Ac2ScAlO6 (R-3)
functional: r2SCAN with spin-orbit coupling
r2SCAN spin splitting at the valence band maximum: 0.000 meV
coefficient of the k-linear term in the valence-band-edge spin splitting calculated with r2SCAN: 0.00 eV Å
relative weight of the Rashba component in the r2SCAN valence-band-edge spin texture: 0.00 %
spin splitting at the bottom of the conduction band with the r2SCAN meta-GGA: 0.000 meV
linear-in-k spin-splitting parameter of the conduction band edge from r²SCAN: 0.00 eV Å

PoO(TeO3) (Pca2_1)
functional: r2SCAN with spin-orbit coupling
r2SCAN spin splitting at the valence band maximum: 57 meV
spin splitting at the bottom of the conduction band with the r2SCAN meta-GGA: 8 meV
linear-in-k spin-splitting parameter of the conduction band edge from r²SCAN: 0.17 eV Å
Rashba character of the spin texture around the conduction band minimum in r²SCAN: 57 %
uniaxial spin fraction at the CB edge (r2SCAN): 100 %

BaAl2Te4 (P2/m)
functional: r2SCAN with spin-orbit coupling
r2SCAN spin splitting at the valence band maximum: 0.000 meV
coefficient of the k-linear term in the valence-band-edge spin splitting calculated with r2SCAN: 0.00 eV Å
relative weight of the Rashba component in the r2SCAN valence-band-edge spin texture: 0.00 %
spin splitting at the bottom of the conduction band with the r2SCAN meta-GGA: 0.000 meV
linear-in-k spin-splitting parameter of the conduction band edge from r²SCAN: 0.00 eV Å

BaLu2Hf4S12 (C2/m)
functional: r2SCAN with spin-orbit coupling
r2SCAN spin splitting at the valence band maximum: 0.000 meV
coefficient of the k-linear term in the valence-band-edge spin splitting calculated with r2SCAN: 0.00 eV Å
relative weight of the Rashba component in the r2SCAN valence-band-edge spin texture: 0.00 %
spin splitting at the bottom of the conduction band with the r2SCAN meta-GGA: 0.000 meV
linear-in-k spin-splitting parameter of the conduction band edge from r²SCAN: 0.00 eV Å